r2SCAN+SOC predicts that ZrSi2 [C2/c] has a DOS within ~0.4 eV of EF of 0.254 states/eV per atom.

r2SCAN+rVV10 predicts that a neutral O vacancy (V_{O}) (next to 1 Zr) in ZrLa₆O₁₂ [R3̄, No. 148] (38-atom simulation cell) has a DOS within ~0.4 eV of EF of 0.862 states/eV per atom.

DFT-r2SCAN predicts that W replacing Ti (W_{Ti}) (4-fold site) in NiTi₂ZrSi₄ [Pm, No. 6] (doped with 12.5% tungsten) has a DOS within ~0.4 eV of EF of 0.524 states/eV per atom.

SOGGA11 predicts that Al₆Cu [I4/mmm, No. 139] has a DOS within ~0.4 eV of EF of 0.357 states/eV per atom.

DFT-r2SCAN gives a sheet of TaMn2S6 a DOS within ~0.4 eV of EF of 0.287 states/eV per atom, a spin polarization around the Fermi energy of -59.39 % and a highest spin moment of any atom of 2.782 μ_B.

DFT-r2SCAN predicts that CuFr₂F₆ [Fm3̄m, No. 225] has a DOS within ~0.4 eV of EF of 0.312 states/eV per atom, a spin polarization around the Fermi energy of 99.74 % and a highest spin moment of any atom of 0.623 μ_B.

DFT-r2SCAN predicts that a neutral N interstitial in Y2MnNi4P3 [P-4m2] (40-atom cell) has a DOS within ~0.4 eV of EF of 0.515 states/eV per atom, a spin polarization around the Fermi energy of 1.54 %, a net spin magnetization integrated over the cell of 16.26 μ_B and a highest spin moment of any atom of 3.669 μ_B.

DFT-HSE06 gives Ga₃Cu₄AgY₂ [C222, No. 21] a DOS within ~0.4 eV of EF of 0.437 states/eV per atom.

DFT-r2SCAN predicts that Au replacing Zn (Au_{Zn}) in ZnCu₃ [P6₃/mmc, No. 194] (substitution level 1/6) has a DOS within ~0.4 eV of EF of 0.254 states/eV per atom.

DFT-r2SCAN gives Pt₈Sb [C2/m, No. 12] a DOS within ~0.4 eV of EF of 0.914 states/eV per atom.

DFT-PBEsol gives a neutral Sr vacancy (V_{Sr}) in Pd₄Ca₃Sr [P4/mmm, No. 123] (32-atom simulation cell) a DOS within ~0.4 eV of EF of 0.417 states/eV per atom.

r2SCAN+SOC gives a neutral Si vacancy (site 6 of 6) in Ge5Si9C2 [Pmm2] (32-atom cell) a DOS within ~0.4 eV of EF of 0.165 states/eV per atom.

DFT-HSE06 gives ZnAu₇ [Fm3̄m, No. 225] a DOS within ~0.4 eV of EF of 0.258 states/eV per atom.

HSEsol gives Sc replacing Ge (Sc_{Ge}) in Ti₅Ge₃ [P6₃/mcm, No. 193] (substitution level 1/12) a DOS within ~0.4 eV of EF of 0.484 states/eV per atom.

OFR2 gives Zr₄C₂NO [R3̄m, No. 166] a DOS within ~0.4 eV of EF of 0.306 states/eV per atom.

DFT (LDA) gives La substituting for Sr in SrPt3P [C2/m] (1 in 6) (remark: doubtful: the cells may differ in a second way, such as a distortion that only some of them made, so their differences needn't come from the stated change) a DOS within ~0.4 eV of EF of 0.399 states/eV per atom.